r2SCAN+D3(BJ) run on Hg3As2Cl2 (P-1) finished: computed largest energy gap near the Fermi level = 1.061 eV, computed energy gap between occupied and unoccupied states = 1.061 eV